## Mn substituting for W at the coincidence interface of tetragonal WSi2(110) with Si-terminated 3C-SiC(111), one solute atom per 0.71 nm², matched at 4:9 surface cells, rotated by 0.2°, SiC strained by -1.7% and -2.5%
RPBE results
remark: not checked against measurements; an idealized interface, with no sites tried inside the SiC
segregation energy from a substitutional site in bulk WSi2 (negative if bound) (most stable site): -1.02 eV